Simulation summary

compound; symmetry; system; theory; remark; result
Li2HgSn; F-43m; -; PET-MAD-S 1.6 (machine-learned potential); -; lowest optical phonon frequency at Γ (imaginary shown as negative) 100.8 1/cm
PbSi7C8; P3m1; P = 20 GPa; r²SCAN; -; mean atomic volume 10.3 Å³/atom
LaYRu4As4; C2/m; -; GGA-PBE; -; calculated VBM–CBM gap 0.00 eV
Hf3V3C4; P3m1; -; r²SCAN; -; enthalpy of formation -0.61 eV atom⁻¹
In8P3As5; R3m; -; GFN1-xTB (tight binding); without LO-TO splitting; highest Γ-point phonon frequency 348 1/cm
Al4GeO8; C2/m; -; GGA-PBEsol; -; conduction-band effective mass 0.41 mₑ
Ge3Si3N8; R3; -; MACE-MPA-0 (machine-learned potential); -; "Hill shear modulus 118.2 GPa; Young's modulus E in the Hill approximation 299.7 GPa; C11 394.8 GPa; C12 136.5 GPa; C13 110.7 GPa; C33 428.6 GPa"
K3RbSeTe4; Imm2; -0.5% biaxial strain in the (001) plane; GGA-PBE; -; mean atomic volume 43.1 Å³/atom